Simulation summary

Crystal	Symmetry	Case	Method	Remark	Result
wurtzite gallium mononitride	P6₃mc	complex of a Be-on-Ga substitution and a Fe-on-Ga substitution, charge 0, spin 3, about C1 symmetry, nucleus: Ga with 4 N at 1.95 Å, 3.17 Å from the atom with the most spin	r2SCAN on HSE06 geometries	a state with opposed spins is lower; not HSE06's ground state	quadrupole coupling eQVzz/h of ⁶⁹Ga 3.38 MHz; net spin on the atom (in its Voronoi cell) 0.010 electrons
beta-Ga2O3	C2/m	Zr on Ga's site next to interstitial O, charge 0, spin 1/2, on the Ga site with 6 O at a mean 2.00 Å, about C1 symmetry, nucleus: Ga with 4 O at 1.83 to 1.89 Å, 2.38 Å from the atom with the most spin	HSE06 hybrid DFT	this charge is never the stable one	quadrupole coupling eQVzz/h of ⁶⁹Ga 27.3 MHz; field-gradient asymmetry η 0.30; net spin on the atom (in its Voronoi cell) -0.006 electrons; net s spin on the atom (in its PAW sphere) -0.002 electrons; net p spin on the atom (in its PAW sphere) -0.004 electrons